Task: estimate the HSE06 (VASP) result for O2 on W(110) capped with one atomic layer of Mo at 3/4 ML O coverage.
Answer: O2 dissociation barrier 0.16 eV, dissociative adsorption energy of O2 -6.29 eV and work function prior to adsorption of O2 6.22 eV

Task: estimate the the mean of r²SCAN and BEEF-vdW result for O2 on Mo(110) with 3/8 ML of preadsorbed O away from the pair.
Answer: O2 dissociation barrier 0.00 eV, dissociative adsorption energy of O2 -7.33 eV and work function prior to adsorption of O2 5.01 eV